Formula	Space group	System	Functional	Result	measured
Nb3W3Co6Pt	Cm	-	r2SCAN meta-GGA	N(E) within ~0.4 eV of EF 0.965 states/eV per atom	-
TaTiCo6Al4	Pmm2, no. 25	-1% biaxial strain in the (001) plane	DFT (PBE)	N(E) within ~0.4 eV of EF 0.530 states/eV per atom; spin polarization P close to the Fermi level 27.97 %; largest atomic spin magnetic moment 0.610 Bohr magnetons; energy relative to the unstrained structure 2.212 meV/atom; avg. in-plane stress (+ = tension) -2.769 GPa	-
Ga2NAs	Cm, no. 8	on the lattice of Ga2NP	DFT-LDA	N(E) within ~0.4 eV of EF 0.053 states/eV per atom	-
Ta2N2PI	Pc	-	optB88-vdW	N(E) within ~0.4 eV of EF 0.372 states/eV per atom	-
ordered Ni2Ge0.75Si0.25	P-6m2, no. 187	-	r2SCAN meta-GGA	N(E) within ~0.4 eV of EF 0.527 states/eV per atom	-
Sn6P3I2Cl	C2/m	at 0.5 GPa	DFT (PBE)	N(E) within ~0.4 eV of EF 0.144 states/eV per atom	-
ordered Hf0.5Ti0.5VS4	Cmm2, no. 35	-	AM05	N(E) within ~0.4 eV of EF 0.551 states/eV per atom; spin polarization P close to the Fermi level 16.67 %; largest atomic spin magnetic moment 0.399 Bohr magnetons	-
B2 MnZn	-	-0.8% biaxial strain in the (001) plane	RPBE	N(E) within ~0.4 eV of EF 0.551 states/eV per atom; largest atomic spin magnetic moment 3.734 Bohr magnetons; energy relative to the unstrained structure -0.358 meV/atom; avg. in-plane stress (+ = tension) -0.123 GPa	unstrained Mn0.50Zn0.50 (alloy, β1, CsCl type, Pm-3m): ordered moment 3.4 μB (for Mn, canted, total Mn moment, neutron diffraction)